DFT results

* SrAg(SeO3)2 (C2/c): r2SCAN shifted to the HSE06 gap calculated blueshift of the absorption onset from the bandgap 0.04 eV, E_onset (direct absorption, α = 10/μm) 2.28 eV, coefficient of direct absorption for 589 nm light 0.00 per μm, maximum theoretical PV efficiency for a 0.5-micrometer-thick absorber (direct absorption only) 7.8 %